| crystal | space group | functional | elastic shear modulus [GPa] | tensile modulus [GPa] | Poisson's ratio (μ) | ρ [g/cm3] | B [GPa] | universal anisotropy index A^U |
|---|---|---|---|---|---|---|---|---|
| Bi₂GeO₅ | Cm, monoclinic | DFT (r2SCAN) | 19.8 | 52.0 | 0.31 | 7.28 | 35.6 | 3.5 |